Computed values

According to r2SCAN+rVV10//rev-vdW-DF2, CH3CHC* → CH2CHC* + H* on Ir(100) (remark: not checked against measurements) has a reaction energy (each species adsorbed separately) of -0.38 eV.
At the r2SCAN on r2SCAN+rVV10 geometries level, the reaction Si-O + CH3OH → Si-OCH3 + H-O of one molecule with one Si-O bond in amorphous Si42C10O64 cell representing H-free SiOC with 9 at.% C (for cleavage of one 1.67 Å bond selected for a low transition-state energy, where the attacked Si has 4 O neighbors and the departing O has 2 Si neighbors, with an Si–O–Si angle of 133°) (remark: the same calculation in r2SCAN+rVV10 missed its lab check on reaction energies; the glass is a bond-switching model) shows a reaction energy (from the free gas and the empty glass, negative if favourable) of -1.43 eV.
According to RPBE//r2SCAN+rVV10, the etch step CCl4(g) → CCl3 (on 1 Sr) + Cl (on 2 Sr), where the CCl3 is held only through its Cl, with no bond from its C to the surface (CCl4 breaking its C-Cl bond) on SrO termination of the clean tetragonal SrTiO3(001) surface (surface area of 1.21 nm² per cell) (remark: not checked against measurements; the path was followed in a higher electronic state) has a reaction energy (from the separated reactants to the product) of 0.90 eV.
At the rev-vdW-DF2 level, the reaction AlH(Cp)* → AlH* + (Cp)* on Al-terminated D023-ZrAl3(110) (remark: this method puts whole depositions too far uphill) shows a reaction energy (each species adsorbed separately) of 0.21 eV.
At the r2SCAN+rVV10 level, the reaction Si-O + HCl → Si-Cl + H-O of one molecule with one Si-O bond in Si40O70 model of amorphous SiOₓ with x = 1.75 (a single typical 1.63 Å bond between the attacked Si (bound to 4 O) and the leaving O (bound to 2 Si, bond angle 137°)) (remark: this method missed its lab check on reaction energies; the glass is a bond-switching model) shows a reaction energy (from the free gas and the empty glass, negative if favourable) of 0.88 eV.
According to r2SCAN+rVV10, the reaction P=O + HCl → P(Cl)-OH of one molecule with one P=O bond in phosphorus-doped oxide (PSG) with 1 P per 8 Si (Si32P4O74 cell) (for one 1.45 Å bond taken as typical, with the attacked P fourfold coordinated by O at 1.45, 1.57, 1.58 and 1.58 Å and the doubly bonded O 1-fold coordinated by P) (remark: this method missed its lab check on reaction energies; the glass is a bond-switching model) has a reaction energy (from the free gas and the empty glass, negative if favourable) of 0.80 eV.
At the r2SCAN+rVV10//rev-vdW-DF2 level, the reaction H2O2* → 2 OH* on Rh(111) precovered with 1.9 (MeCp) per nm² (in-plane cell area 1.57 nm²) (remark: not checked against measurements; the slab's lower magnetic state isn't used) shows a reaction energy (each species adsorbed separately) of -3.08 eV.
At the r2SCAN+rVV10//rev-vdW-DF2 level, CH3OH(ads) → CH2OH(ads) + H(ads) on Ru(0001) at a CH2CHCH2 precoverage of 2.9 nm⁻² (in-plane cell area 1.02 nm²) (remark: not checked against measurements) shows a reaction energy (each species adsorbed separately) of -0.48 eV.
At the r2SCAN+rVV10 level, the reaction SiHCl2* → SiCl2* + H* (decomposition of an adsorbed fragment; the group's H moves to a surface Si atom that is three or more bonds from its site, and its Si atom bonds to a surface Si atom that is bonded to its site) at neighbouring atoms of two dimers in one row (Si-SiHCl2 and Si-H) on otherwise clean Si(001)-2×1 (2.36 nm² cell) (remark: not checked against measurements; the reference surface isn't in its lowest form; the reference surface relaxed to a lower form) shows a reaction energy of -0.74 eV and a reaction energy (to the product, at the best site found) of -0.88 eV.
At the optB88-vdW//rev-vdW-DF2 level, the reaction CHCHCH* → C2H2* + CH* on Co/Si-terminated CoSi2(110) (remark: not checked against measurements) shows a reaction energy (each species adsorbed separately) of 0.81 eV.
According to PBE0-D3(BJ) on r2SCAN+rVV10 geometries, the reaction Ga-O + HCl → Ga-Cl + H-O of one molecule with one Ga-O bond in vitreous Ga2O3 (single 2.03 Å bond chosen for low E_TS, 5 O around the attacked Ga and 4 Ga around the leaving O, whose other bonds make 92°, 94° and 138° with this one) (remark: the same calculation in r2SCAN+rVV10 missed its lab check on reaction energies; a learned potential made the glass; other bonds change too; the search is unsure in glasses with a metal; the molecule splits at another bond first) has a reaction energy (from the free gas and the empty glass, negative if favourable) of -0.18 eV.
At the RPBE//rev-vdW-DF2 level, cleavage of SiH2Cl2* into SiH2Cl* + Cl* on a δ-Ni2Si(100) slab (cell axes b < a < c) terminated by Ni and pre-covered by 13.4 Si per nm² (in-plane cell area 1.05 nm²) (remark: not checked against measurements; the surface itself rearranges) shows a reaction energy (each species adsorbed separately) of -1.33 eV.
According to RPBE//rev-vdW-DF2, MoH2_ads + H_ads → MoH_ads + H2_ads on mixed Mo/Si-terminated tetragonal MoSi2(110) (remark: this method puts whole depositions too far uphill) has a reaction energy (each species adsorbed separately) of 0.60 eV.
At the optB88-vdW//rev-vdW-DF2 level, the dissociation of adsorbed Hf(NH)F3 into adsorbed HfNF3 and H on the Hf/N-terminated HfN(100) surface (remark: this method puts whole depositions too far uphill) shows a reaction energy (each species adsorbed separately) of 0.09 eV.
At the RPBE//rev-vdW-DF2 level, the reaction SiHCl3* → SiHCl2* + Cl* on Si-terminated NbSi2(10-12) precovered with 13.7 Si per nm² (1.53 nm² cell) (remark: not checked against measurements; the surface itself rearranges; the layer has a lower arrangement that the search missed) shows a reaction energy (each species adsorbed separately) of -1.20 eV.
At the rev-vdW-DF2//r2SCAN+rVV10 level, the reaction O-H* + O-Zr(NEtMe)3* → (O)2Zr(NEtMe)2* + HNEtMe (later ligand exchange; following O-H* + Zr(NEtMe)4 → O-Zr(NEtMe)3* + HNEtMe; the grafted Zr is bonded to one O and one OH of the surface) on non-crystalline Ta2O5 with 4.7 surface OH per nm² (A = 1.27 nm² per surface cell) (remark: not checked against measurements; one patch of a glass that a learned potential made) shows a reaction energy (to the separated products, at the best site found) of -0.35 eV.